DFT results

DFT (PBE) run on PdSe2 (space group Pa-3), (001) surface, 9.4 Å film finished: surface formation energy = 0.20 J m⁻²
r²SCAN+D3(BJ) run on S₂Se₄Sn₃ (space group C2/m), two-dimensional (2D) nanosheet, 2-layer slab finished: E_vac − E_CBM = 5.24 eV
DFT (PBE) run on In₄P₃Sb (space group P3m1), point defect Sb_In× (site 3 of 4), 32-site supercell finished: mean outward displacement of first-shell atoms from the defect site = 0.082 angstrom, largest atomic shift in the host crystal = 0.123 angstrom
DFT (PBEsol) run on chalcopyrite As₂BeSi, (1 1 0) surface plane, d_slab = 7.5 Å finished: ionization energy = 5.20 eV